Simulation summary

* TaRuAu [I4mm]: GGA-PBEsol mean atomic volume 16.0 Å^3/atom
* Ta$_{2}$Pd [I4/mcm]: PET-OMat-S (machine-learned potential) mean atomic volume 17.5 Å^3/atom
* In3Se2SF3 [R32]: r²SCAN mean atomic volume 18.5 Å^3/atom
* Ta2Hf5 [I4/mmm]: r²SCAN mean atomic volume 21.2 Å^3/atom